First-principles data

We ran r2SCAN on HSE06 geometries on the complex formed by a Ga dopant on a Ti site and an O vacancy in rutile (TiO₂) (charge +2, spin 1/2, about C1 symmetry, nucleus: O with 2 Ti at 1.91 to 2.00 Å and 1 Ga at 1.96 Å, 2.67 Å from the atom with the most spin) (remark: in a test radical the isotropic part was over 25% off the all-electron value) and found that its ¹⁷O isotropic hyperfine coupling constant is -4.74 MHz and its ¹⁷O dipolar hyperfine coupling T (A∥ = a_iso + 2T) is -5.50 MHz.

When the complex formed by a Nb dopant on a Hf site and a Sr dopant on a Hf site in m-HfO₂ (charge 0, spin 1/2, about C1 symmetry, nucleus: O with 1 O at 2.08 Å and 4 Hf at 2.19 to 2.46 Å, 2.08 Å from the atom with the most spin) is calculated with r2SCAN on HSE06 geometries (remark: this charge is never the stable one; in a test radical the isotropic part was over 25% off the all-electron value), the ¹⁷O isotropic hyperfine coupling constant is -98.5 MHz and the ¹⁷O dipolar hyperfine coupling T (A∥ = a_iso + 2T) is -68.1 MHz.